Compound; Space group; Functional; Remark; Calculated band gap [eV]
TlAuS₂ (thallium gold sulfide); P4/mbm, no. 127; r2SCAN+rVV10; -; 0.00
YCuF5; C2/c; HSE06; -; 5.05
Er₂Co(SO₄)₂(TeO₃)₂; P-1, no. 2; r2SCAN+U; 4f levels left out; 3.68
intermetallic Cu₂Au₇Al₂; C2/m, no. 12; r2SCAN; -; 0.00